At the r²SCAN + spin-orbit coupling level, Ca3LaP2N (Immm) (remark: The undoped crystal's own electrons and holes change the coefficient by 10 μV/K or more up to 10¹⁸ per cm³ at 900 K, and the second set's often at heavier doping and lower temperature too. Those values hang on the gap, and on giving electrons and holes the same relaxation time. r2SCAN usually makes a gap too narrow. HSE06 gives these bands a gap of 1.41 eV) shows a undoped Seebeck coefficient (600 K) of -89 μV/K and a undoped Seebeck coefficient (900 K) of -32 μV/K.